DFT results

With r2SCAN meta-GGA, we obtain for V substituting for Zn in Cd2HgZnTe4 (space group Amm2) (1 in 4) a unit-cell edge length a of 4.626 Å, a unit-cell parameter b of 9.118 Å, a unit cell dimension c of 12.81 Å, an avg. dopant–NN distance (4 neighbors) of 2.764 Å and a relative change in volume per atom of 0.587 %.

Calculations on the Vac_Hg^0 defect in HgAl2Po4 (space group I-4) (35-atom cell, μi = μi(pure element)) with HSE06 hybrid DFT (remark: doubtful: it includes the strain energy of another functional's geometry) yield a formation enthalpy of 1.7 eV.